DFT (PBEsol) predicts that Mg₄Rh₃Ni in R3̄m has an electronic density of states near the Fermi level (within about 0.2 eV) of 0.510 states/eV per atom, a Voigt–Reuss–Hill shear modulus of 60.18 GPa, an isotropic Young's modulus in the Voigt–Reuss–Hill (VRH) scheme of 154.8 GPa, an elastic modulus C11 of 215.1 GPa, an elastic modulus C12 of 80.22 GPa and an elastic modulus C13 of 65.59 GPa.
r²SCAN-L predicts that MgScPtAg in F4̄3m has an electronic density of states near the Fermi level (within about 0.2 eV) of 0.595 states/eV per atom and a mean Fermi speed of 5.916 10⁵ m/s.
WC predicts that HfTaCN in Pmma has an electronic density of states near the Fermi level (within about 0.2 eV) of 0.284 states/eV per atom.
HISS gives Ge₆SiC in P3m1 an electronic density of states near the Fermi level (within about 0.2 eV) of 0.043 states/eV per atom.
DFT-LDA predicts that Nb3Zn2In in P4/mmm has an electronic density of states near the Fermi level (within about 0.2 eV) of 0.513 states/eV per atom.
DFT (PBEsol) predicts that VGeAs in I4mm has an electronic density of states near the Fermi level (within about 0.2 eV) of 0.567 states/eV per atom, a mean Fermi speed of 3.515 10⁵ m/s, a Voigt–Reuss–Hill shear modulus of 105.5 GPa, an isotropic Young's modulus in the Voigt–Reuss–Hill (VRH) scheme of 253.1 GPa, an elastic modulus C11 of 265.5 GPa and an elastic modulus C12 of 94.38 GPa.
DFT (PBEsol) gives YRuGa in P6̄2m an electronic density of states near the Fermi level (within about 0.2 eV) of 0.763 states/eV per atom, a Voigt–Reuss–Hill shear modulus of 45.23 GPa, an isotropic Young's modulus in the Voigt–Reuss–Hill (VRH) scheme of 121.2 GPa, an elastic modulus C11 of 181.3 GPa, an elastic modulus C12 of 105.1 GPa and an elastic modulus C13 of 104.6 GPa.
DFT (PBEsol) gives CaInGe in P3m1 an electronic density of states near the Fermi level (within about 0.2 eV) of 0.346 states/eV per atom, a mean Fermi speed of 6.427 10⁵ m/s, a Voigt–Reuss–Hill shear modulus of 26.72 GPa, an isotropic Young's modulus in the Voigt–Reuss–Hill (VRH) scheme of 66.75 GPa, an elastic modulus C11 of 105.1 GPa and an elastic modulus C12 of 33.81 GPa.
TPSS gives Al₄N₃As in Pmm2 an electronic density of states near the Fermi level (within about 0.2 eV) of 0.100 states/eV per atom.
WC gives Au₂Cu₃ in I4/mmm (at 3 GPa) an electronic density of states near the Fermi level (within about 0.2 eV) of 0.292 states/eV per atom.
r2SCAN meta-GGA predicts that TiCoGe in P6̄2m (-3.6% [112̄0] uniaxial strain, lateral dimensions fixed) has an electronic density of states near the Fermi level (within about 0.2 eV) of 0.595 states/eV per atom, a spin polarization P close to the Fermi level of 19.86 %, a maximum spin magnetic moment on a single atom of 0.591 μ_B, a strain-induced change in total energy of 16.33 meV atom⁻¹ and a uniaxial stress (tension positive) of -11.23 GPa.
OFR2 predicts that GaAlNAs in P222₁ (remark: doubtful: the average over energy may be far from the value at the Fermi level itself, and can even change the other way) has an electronic density of states near the Fermi level (within about 0.2 eV) of 0.167 states/eV per atom.
r2SCAN meta-GGA gives BaSrCo3O5 in Amm2 (remark: doubtful: it relaxed to a cell whose proportions differ from the given one's by over 8%) an electronic density of states near the Fermi level (within about 0.2 eV) of 0.340 states/eV per atom, a spin polarization P close to the Fermi level of -50.01 % and a maximum spin magnetic moment on a single atom of 2.244 μ_B.
MS-B86bl gives Pb₂C in I4̄m2 (remark: doubtful) an electronic density of states near the Fermi level (within about 0.2 eV) of 0.455 states/eV per atom.
HISS predicts that Ti₃MoIn₂ in P4/mmm has an electronic density of states near the Fermi level (within about 0.2 eV) of 0.397 states/eV per atom.
optB88-vdW predicts that Si₄GeC₃ in P4̄3m has an electronic density of states near the Fermi level (within about 0.2 eV) of 0.104 states/eV per atom.